{"compound": "orthorhombic Ge₃Si₃C₂", "space_group": "Pmm2", "method": "DFT-PBEsol", "cell volume per atom [A^3/atom]": 15.6}
{"compound": "trigonal Ta₂NbN₃", "space_group": "P3̄m1", "method": "DFT-r2SCAN", "remark": "doubtful: it includes the strain energy of another functional's geometry", "ΔE relative to the P63/mmc configuration [meV/atom]": 0.090}
{"compound": "ScIn2GaO6", "space_group": "P-6m2", "method": "MACE-MPA-0 (machine-learned potential)", "Hill shear modulus [GPa]": 63.38, "Young's modulus E in the Hill approximation [GPa]": 166.9, "second-order elastic constant C11 [GPa]": 240.2, "second-order elastic constant C12 [GPa]": 140.6, "second-order elastic constant C13 [GPa]": 95.58, "second-order elastic constant C33 [GPa]": 228.6}
{"compound": "orthorhombic RbNiGaF₆", "space_group": "Imma", "method": "DFT-r2SCAN", "net spin moment [Bohr magnetons per atom]": 0.00}